Calculated properties

perovskite PbTiO3 (stress-free, space group P4mm, pseudocubic axes a ≤ b ≤ c) was studied in PBEsol on r2SCAN+rVV10 geometries (remark: this method missed its lab check; functionals give different forms of the perovskite cell), where its optical relative permittivity parallel to a equals 7.26, its high-frequency relative permittivity ε∞ in the b direction equals 7.26 and its c-axis electronic dielectric constant equals 6.70.
Within DFT-LDA, TiO₂ (anatase) (C2/m film, (101) orientation, biaxial strain of +0.5%, with a, b, c as in ideal anatase) (remark: the same calculation in PBEsol on the r2SCAN+rVV10 structure missed its lab check) is found to have an optical relative permittivity parallel to a of 6.95, a high-frequency relative permittivity ε∞ in the b direction of 6.85 and a c-axis electronic dielectric constant of 6.30.
Within DFT-LDA, rs-ZnO (stress-free, space group Fm-3m, pseudocubic axes a ≤ b ≤ c) (remark: the same calculation in PBEsol on the r2SCAN+rVV10 structure missed its lab check) is found to have an optical relative permittivity parallel to a of 5.20, a high-frequency relative permittivity ε∞ in the b direction of 5.20 and a c-axis electronic dielectric constant of 5.20.
Within GGA-PBEsol, perovskite SrTiO3 with 1 Zn for Ti and 2 Ta for Ti in 4 formula units (lowest arrangement found, stress-free, space group P1, pseudocubic axes a ≤ b ≤ c) (remark: the same calculation in PBEsol on the r2SCAN+rVV10 structure missed its lab check) is found to have an optical relative permittivity parallel to a of 5.14, a high-frequency relative permittivity ε∞ in the b direction of 5.11 and a c-axis electronic dielectric constant of 5.15.
(In + Sb)-doped rutile TiO₂ (8-f.u. cell, Ti sites substituted with 4 In and 4 Sb) (lowest-energy configuration found, zero stress, space group P4̄21m, axes of the ideal rutile cell with a ≤ b) was studied in DFT-LDA (remark: the same calculation in PBEsol on the r2SCAN+rVV10 structure missed its lab check; the gap is narrow, which makes responses unsure), where its optical relative permittivity parallel to a equals 4.57, its high-frequency relative permittivity ε∞ in the b direction equals 4.57 and its c-axis electronic dielectric constant equals 4.84.
Within DFT-LDA, perovskite-phase BaTiO₃ with 2 yttrium substituted for barium and 1 barium vacancy for every 8 formula units (lowest-energy configuration found, zero stress, space group P4mm, pseudocubic axes with a ≤ b ≤ c) (remark: the same calculation in PBEsol on the r2SCAN+rVV10 structure missed its lab check; functionals give different forms of the perovskite cell) is found to have an optical relative permittivity parallel to a of 6.09, a high-frequency relative permittivity ε∞ in the b direction of 6.09 and a c-axis electronic dielectric constant of 5.21.
perovskite-type BaSnO₃ ((001) film at +3% biaxial strain, space group Fmmm, pseudocubic axes a ≤ b) was studied in GGA-PBEsol (remark: the same calculation in PBEsol on the r2SCAN+rVV10 structure missed its lab check; its symmetry isn't settled; the gap is narrow, which makes responses unsure), where its optical relative permittivity parallel to a equals 5.39, its high-frequency relative permittivity ε∞ in the b direction equals 5.42 and its c-axis electronic dielectric constant equals 5.28.
Within DFT-LDA, perovskite-type PbSnO₃ (stress-free R3c crystal, a ≤ b ≤ c along the pseudocubic cell edges) (remark: the same calculation in PBEsol on the r2SCAN+rVV10 structure missed its lab check) is found to have an optical relative permittivity parallel to a of 6.06, a high-frequency relative permittivity ε∞ in the b direction of 6.06 and a c-axis electronic dielectric constant of 6.06.
Within GGA-PBEsol, (Al + Sb)-doped rutile TiO₂ (16-f.u. cell, Ti sites substituted with 1 Al and 1 Sb) (lowest arrangement found, stress-free, space group Fmm2, the ideal rutile cell's axes a ≤ b) (remark: the same calculation in PBEsol on the r2SCAN+rVV10 structure missed its lab check) is found to have an optical relative permittivity parallel to a of 6.74, a high-frequency relative permittivity ε∞ in the b direction of 6.74 and a c-axis electronic dielectric constant of 8.12.
Zr-substituted rutile TiO₂ (1 Zr_Ti per 8-f.u. cell) (epitaxial (001) film, misfit strain +2%, P1 symmetry, a ≤ b in the ideal rutile setting) was studied in GGA-PBEsol (remark: the same calculation in PBEsol on the r2SCAN+rVV10 structure missed its lab check), where its optical relative permittivity parallel to a equals 6.34, its high-frequency relative permittivity ε∞ in the b direction equals 6.35 and its c-axis electronic dielectric constant equals 7.94.
Within GGA-PBEsol, perovskite-type SrTiO₃ ((111) film clamped to the lattice of SrRuO3, space group R3c, pseudocubic axes a ≤ b ≤ c) (remark: the same calculation in PBEsol on the r2SCAN+rVV10 structure missed its lab check) is found to have an optical relative permittivity parallel to a of 6.14, a high-frequency relative permittivity ε∞ in the b direction of 6.14 and a c-axis electronic dielectric constant of 6.17.
Y-doped rutile TiO₂ with 2 Y replacing Ti and 2 interstitial H per 8 formula units (lowest arrangement found, stress-free, space group Ima2, the ideal rutile cell's axes a ≤ b) was studied in GGA-PBEsol (remark: the same calculation in PBEsol on the r2SCAN+rVV10 structure missed its lab check), where its optical relative permittivity parallel to a equals 5.68, its high-frequency relative permittivity ε∞ in the b direction equals 5.68 and its c-axis electronic dielectric constant equals 6.14.
the 8-formula-unit perovskite SrHfO₃ cell containing 1 Al in place of Hf and 1 H on interstitial sites (most favorable arrangement found, cell and ions relaxed, space group P1, referred to pseudo-cubic axes a ≤ b ≤ c) was studied in PBEsol on r2SCAN+rVV10 geometries (remark: this method missed its lab check), where its optical relative permittivity parallel to a equals 4.39, its high-frequency relative permittivity ε∞ in the b direction equals 4.25 and its c-axis electronic dielectric constant equals 4.39.
Within PBEsol on r2SCAN+rVV10 geometries, anatase TiO2 with 1 La for Ti and 1 Sb for Ti in 8 formula units (lowest arrangement found, stress-free, space group P1, the ideal anatase cell's axes a ≤ b) (remark: this method missed its lab check) is found to have an optical relative permittivity parallel to a of 5.67, a high-frequency relative permittivity ε∞ in the b direction of 5.57 and a c-axis electronic dielectric constant of 5.25.
perovskite-type SrTiO₃ in which zirconium replaces 1 of the titanium atoms in 8 formula units (stress-free, space group R3, pseudocubic axes a ≤ b ≤ c) was studied in DFT-LDA (remark: the same calculation in PBEsol on the r2SCAN+rVV10 structure missed its lab check), where its optical relative permittivity parallel to a equals 5.90, its high-frequency relative permittivity ε∞ in the b direction equals 5.90 and its c-axis electronic dielectric constant equals 5.90.
Within GGA-PBEsol, TiO₂ in the rutile structure with Al on 1 of the Ti sites and F on 1 of the O sites in 8 formula units (lowest-energy config. found, (110) film strained to match IrO₂, s.g. Cm, ideal rutile axes a ≤ b) (remark: the same calculation in PBEsol on the r2SCAN+rVV10 structure missed its lab check) is found to have an optical relative permittivity parallel to a of 6.42, a high-frequency relative permittivity ε∞ in the b direction of 6.42 and a c-axis electronic dielectric constant of 6.63.
Pb-doped Sr₃Ti₂O₇ (Ruddlesden-Popper phase, 1 Sr replaced per 2 formula units) (stress-free, space group P1, the ideal Ruddlesden-Popper cell's axes a ≤ b) was studied in GGA-PBEsol (remark: the same calculation in PBEsol on the r2SCAN+rVV10 structure missed its lab check), where its optical relative permittivity parallel to a equals 6.04, its high-frequency relative permittivity ε∞ in the b direction equals 5.96 and its c-axis electronic dielectric constant equals 5.72.
perovskite CaZrO3 ((111) film at +2% biaxial strain, space group P21/c, pseudocubic axes a ≤ b ≤ c) was studied in GGA-PBEsol (remark: the same calculation in PBEsol on the r2SCAN+rVV10 structure missed its lab check), where its optical relative permittivity parallel to a equals 4.71, its high-frequency relative permittivity ε∞ in the b direction equals 4.71 and its c-axis electronic dielectric constant equals 4.65.
the Ruddlesden-Popper phase Ba₂TiO₄ ((001) film at 0% biaxial strain, space group Fmm2, the ideal Ruddlesden-Popper cell's axes a ≤ b) was studied in PBEsol on r2SCAN+rVV10 geometries (remark: this method missed its lab check), where its optical relative permittivity parallel to a equals 5.25, its high-frequency relative permittivity ε∞ in the b direction equals 5.25 and its c-axis electronic dielectric constant equals 5.01.
(Sc + Sb)-doped rutile TiO₂ (8-f.u. cell, Ti sites substituted with 1 Sc and 1 Sb) (lowest-energy configuration found, zero stress, space group C2/m, axes of the ideal rutile cell with a ≤ b) was studied in PBEsol on r2SCAN+rVV10 geometries (remark: this method missed its lab check), where its optical relative permittivity parallel to a equals 6.32, its high-frequency relative permittivity ε∞ in the b direction equals 6.32 and its c-axis electronic dielectric constant equals 7.22.
anatase TiO₂ co-doped with 2 Al and 2 Ta on Ti sites per 8 formula units (most stable of the configurations tested, unstressed, C222 space group, axes in the ideal anatase setting with a ≤ b) was studied in PBEsol on r2SCAN+rVV10 geometries (remark: this method missed its lab check), where its optical relative permittivity parallel to a equals 5.48, its high-frequency relative permittivity ε∞ in the b direction equals 5.48 and its c-axis electronic dielectric constant equals 5.20.
a (111) SrTiO₃/BaTiO₃ perovskite SL (3 and 1 cation planes in turn, stress-free, space group Cm, pseudocubic axes a ≤ b ≤ c) was studied in PBEsol on r2SCAN+rVV10 geometries (remark: this method missed its lab check), where its optical relative permittivity parallel to a equals 6.24, its high-frequency relative permittivity ε∞ in the b direction equals 6.19 and its c-axis electronic dielectric constant equals 6.17.
anatase TiO₂:Sn (7 Sn_Ti per 8 f.u.) (one special quasirandom structure, stress-free, space group P4̄2m, axes of the ideal anatase cell ordered a ≤ b) was studied in PBEsol on r2SCAN+rVV10 geometries (remark: this method missed its lab check), where its optical relative permittivity parallel to a equals 4.35, its high-frequency relative permittivity ε∞ in the b direction equals 4.35 and its c-axis electronic dielectric constant equals 4.41.
perovskite-type SrZrO₃ (+2% biaxial strain in the (001) film plane, Pnma symmetry, axes of the pseudocubic cell with a ≤ b) was studied in DFT-LDA (remark: the same calculation in PBEsol on the r2SCAN+rVV10 structure missed its lab check), where its optical relative permittivity parallel to a equals 4.69, its high-frequency relative permittivity ε∞ in the b direction equals 4.69 and its c-axis electronic dielectric constant equals 4.63.
Within GGA-PBEsol, perovskite-type BaTiO₃ in which calcium replaces 6 of the barium atoms in 8 formula units (one quasi-random supercell, stress: none, space group: P42mc, pseudocubic axes: a ≤ b ≤ c) (remark: the same calculation in PBEsol on the r2SCAN+rVV10 structure missed its lab check) is found to have an optical relative permittivity parallel to a of 6.10, a high-frequency relative permittivity ε∞ in the b direction of 6.10 and a c-axis electronic dielectric constant of 5.59.
Ruddlesden-Popper Sr3Ti2O7 with 2 Al for Ti and 1 O vacancy in 2 formula units (lowest arrangement found, stress-free, space group Cmmm, the ideal Ruddlesden-Popper cell's axes a ≤ b) was studied in PBEsol on r2SCAN+rVV10 geometries (remark: this method missed its lab check), where its optical relative permittivity parallel to a equals 4.44, its high-frequency relative permittivity ε∞ in the b direction equals 4.44 and its c-axis electronic dielectric constant equals 4.52.
Within r2SCAN+rVV10, rutile TiO2 with 2 La for Ti and 1 O vacancy in 8 formula units (lowest arrangement found, stress-free, space group P1, the ideal rutile cell's axes a ≤ b) (remark: not checked against measurements; the rutile cell is probably only metastable; the rutile cell is partly reconstructed; from finite fields, so perhaps 2-3% low) is found to have an optical relative permittivity parallel to a of 4.47, a high-frequency relative permittivity ε∞ in the b direction of 4.56 and a c-axis electronic dielectric constant of 4.92.
perovskite-type SrTiO₃ in which barium replaces 1 of the strontium atoms in 4 formula units ((001) film at -2% biaxial strain, space group Cmm2, pseudocubic axes a ≤ b) was studied in PBEsol on r2SCAN+rVV10 geometries (remark: this method missed its lab check; for one orientation of the dopants; its symmetry isn't settled), where its optical relative permittivity parallel to a equals 6.23, its high-frequency relative permittivity ε∞ in the b direction equals 6.22 and its c-axis electronic dielectric constant equals 5.53.
Within GGA-PBEsol, the 12-formula-unit anatase TiO₂ cell containing 2 Dy_Ti and 1 oxygen vacancy (V_O) (most stable of the configurations tested, unstressed, P1 space group, axes in the ideal anatase setting with a ≤ b) (remark: the same calculation in PBEsol on the r2SCAN+rVV10 structure missed its lab check; the anatase cell is partly reconstructed) is found to have an optical relative permittivity parallel to a of 5.98, a high-frequency relative permittivity ε∞ in the b direction of 5.74 and a c-axis electronic dielectric constant of 6.02.
Within DFT-LDA, anatase-phase TiO₂ with 4 Al substituted for Ti and 2 O atoms removed in a cell of 16 formula units (lowest-energy configuration found, relaxed to zero stress, space group P1̄, parent anatase axes with a ≤ b) (remark: the same calculation in PBEsol on the r2SCAN+rVV10 structure missed its lab check; a lower form of the anatase cell exists) is found to have an optical relative permittivity parallel to a of 5.26, a high-frequency relative permittivity ε∞ in the b direction of 5.18 and a c-axis electronic dielectric constant of 5.24.
the 16-formula-unit anatase TiO₂ cell containing 2 Er_Ti and 1 oxygen vacancy (V_O) (lowest-energy config. found, stress = 0, SG Pm, ideal anatase axes a ≤ b) was studied in DFT-LDA (remark: the same calculation in PBEsol on the r2SCAN+rVV10 structure missed its lab check; the anatase cell is probably only metastable), where its optical relative permittivity parallel to a equals 6.25, its high-frequency relative permittivity ε∞ in the b direction equals 5.96 and its c-axis electronic dielectric constant equals 5.65.
perovskite-type KTaO₃ (epitaxial (001) film, in-plane biaxial strain of +1%, orthorhombic Amm2, pseudocubic a ≤ b) was studied in PBEsol on r2SCAN+rVV10 geometries (remark: this method missed its lab check), where its optical relative permittivity parallel to a equals 5.32, its high-frequency relative permittivity ε∞ in the b direction equals 5.32 and its c-axis electronic dielectric constant equals 5.41.